First-principles data

Within DFT-PBEsol, the (001) face of monoclinic EuI$_2$ (7.7 Å film) is found to have a VBM depth below vacuum of 3.65 eV. The (11$\bar{2}$0) face of MgPb$_4$S$_2$Se$_3$ (space group R3m, no. 160) (8.3 Å film) was studied in DFT (LDA) (remark: doubtful: the cells may differ in a second way, such as a distortion that only some of them made, so their differences needn't come from the stated change), where its VBM depth below vacuum equals 5.06 eV. Within DFT-HSE06, the (110) face of m-ZrO$_2$ (7.3 Å film) is found to have a VBM depth below vacuum of 7.04 eV. The (100) face of Pb$_5$S$_2$Se$_3$ (space group Immm, no. 71) (8.5 Å film) was studied in DFT-r2SCAN, where its VBM depth below vacuum equals 4.89 eV.